First-principles data

Task: estimate the r2SCAN+rVV10 with HSE06 band edges result for a Sn atom occupying an In lattice site (Sn_{In}) in CdIn4As4S in R3m (3a site at (0, 0, 0.6)) (remark: Its formation energy is below zero at every Fermi level, so either the crystal takes up this defect in bulk, or a competing phase that would limit it isn't listed).
Answer: (0/+) charge transition level above the VBM 0.47 eV and donor ionization energy (0/+) 0.00 eV